Computed values

ωB97X-D3(BJ) run on gaseous SiH3(CF3)⁻, doublet, anion of: (trifluoromethyl)silane (remark: the ion is at best metastable) finished: maximum H-Si-H angle = 107 °